DFT results

* HgZn₃₁O₁₆Se₁₆ (C2): r²SCANh heat of formation -1.1 eV/atom
* Y2GaSn (P21/m): r²SCAN+rVV10 γ (most stable face and termination) 1.02 J/m^2, WF of the most easily formed facet in its most stable termination 2.84 eV